formula, space group, system, functional, result
Ba3Pt7B2, C2/m, "Ga substituting for B, 1 in 6", r²SCAN+SOC, "near-Fermi-level density of states (DOS, window half-width ≈ 0.4 eV) 0.287 states/eV per atom"
orthorhombic lanthanum tin antimonide La3SnSb2, "Immm, orthorhombic", "neutral oxygen at an interstitial site, supercell of 30 atoms", HISS, "near-Fermi-level density of states (DOS, window half-width ≈ 0.4 eV) 0.419 states/eV per atom"
orthorhombic Pd2CaGeP, "Fmm2, orthorhombic", -, rev-vdW-DF2, "near-Fermi-level density of states (DOS, window half-width ≈ 0.4 eV) 0.468 states/eV per atom"
trigonal intermetallic Ti3TaSn2, "P-3m1, trigonal", -, PBEsol, "near-Fermi-level density of states (DOS, window half-width ≈ 0.4 eV) 0.811 states/eV per atom"
ZrNb5Mo10, Imma, middle pair, r²SCAN+D3(BJ)-ATM, "near-Fermi-level density of states (DOS, window half-width ≈ 0.4 eV) 0.604 states/eV per atom; pair binding energy (negative = bound) 0.007 eV"
PdPtCu5, Cm, -, LDA, "near-Fermi-level density of states (DOS, window half-width ≈ 0.4 eV) 0.357 states/eV per atom"
monoclinic intermetallic NbVMo3, "C2/c, monoclinic", "titanium-for-molybdenum substitution (next to 7 Mo, 6 Nb and 1 V), 1 of 18 replaced", HSE06, "near-Fermi-level density of states (DOS, window half-width ≈ 0.4 eV) 0.589 states/eV per atom"
trigonal Pt4TiSe8Te2, "P3m1, trigonal", -, r²SCAN, "near-Fermi-level density of states (DOS, window half-width ≈ 0.4 eV) 0.301 states/eV per atom; near-EF spin polarization 8.81 %; largest local magnetic moment (spin contribution) 0.110 μB"
Mo4Co3, Cmmm, "neutral Co-on-Mo antisite (14-fold site), 28-atom cell", HSE12s, "near-Fermi-level density of states (DOS, window half-width ≈ 0.4 eV) 0.538 states/eV per atom; near-EF spin polarization 7.30 %; total magnetic moment per cell 30.1 μB; largest local magnetic moment (spin contribution) 2.406 μB"
Mg2La3Al7, R-3m, -, HSE06, "near-Fermi-level density of states (DOS, window half-width ≈ 0.4 eV) 0.325 states/eV per atom"
AlB5P4As2, P3m1, -, PBEsol, "near-Fermi-level density of states (DOS, window half-width ≈ 0.4 eV) 0.113 states/eV per atom"
Ti2NbMo5, I4/mmm, "neutral Mo vacancy (next to 2 Mo, 2 Nb and 4 Ti), 32-atom cell", HSE03, "near-Fermi-level density of states (DOS, window half-width ≈ 0.4 eV) 0.909 states/eV per atom"